Simulation summary

According to SevenNet-0 (machine-learned potential), GaBa2K2BO6 in Cm has a formation energy of -2.22 eV per atom.

According to r2SCAN+SOC, Sc2PdAu3 in P4mm has a formation energy of -0.91 eV per atom.

At the r2SCAN level, AlGa5As2Sb4 in P3m1 (cell parameters taken from Ga5AlP2Sb4) shows a lowest zone-centre optic mode frequency (negative when imaginary) of 32.36 cm-1.

At the HSE06 level, SnLa2BaO6 in R3 shows a ρ_calc of 6.208 g/cm³, an average nearest-neighbor distance of 2.199 Å, a unit-cell edge length a of 6.072 Å, a unit-cell parameter c of 15.83 Å and a ⟨d⟩ from the Ba site to its 6 NNs of 2.717 Å.

According to AM05, Ag3Pt2 in R-3m has an average DOS within approximately ±0.2 eV of the Fermi level of 0.385 states/eV per atom.

According to PBEsol, ordered ScAl0.75Ga0.25O3 in P-1 has a lowest zone-centre optic mode frequency (negative when imaginary) of 127.7 cm-1, a mean high-frequency relative permittivity of 4.560 and a directionally averaged long-wavelength refractive index of 2.135.

At the HSE06 level, RuIrW2 in P4/mmm shows a B_0 of 358 GPa.

At the r2SCAN+rVV10 level, monoclinic GeAs in C2/m (remark: doubtful: it includes the strain energy of another functional's geometry) shows a formation energy of -0.05 eV per atom.

At the r2SCAN level, Cu2B2STe3 in C2 (remark: doubtful) shows a low-frequency dielectric constant of 11.2.

According to PBEsol, yttrium oxyorthogermanate in Cmc2_1 (under biaxial strain of -1% in the (001) plane) (remark: without LO-TO splitting) has a highest optical phonon frequency at Γ of 826 cm-1.

According to LDA, Sc4As3Se in Cmmm (remark: doubtful: it includes the strain energy of another functional's geometry) has a formation energy of -1.56 eV per atom.

According to r2SCAN, AuGeAs2 in C2/m (at 5 gigapascals) (remark: without LO-TO splitting) has a highest optical phonon frequency at Γ of 249 cm-1.

At the GW (G0W0@PBEsol) level, AlBN2 in R3m shows a theoretical E_gap of 4.11 eV.

According to r2SCAN, ordered MgAs0.5P3.5 in P1 (under biaxial strain of +1% in the (001) plane) has a V/N of 20.5 Å³ per atom.

According to PBEsol, Al6Si5 in R-3c has a formation energy of 0.12 eV per atom.

According to r2SCAN, Cu2NiMn in I4/mmm (cell parameters taken from MnPtCu2) has a lowest zone-centre optic mode frequency (negative when imaginary) of 144.6 cm-1.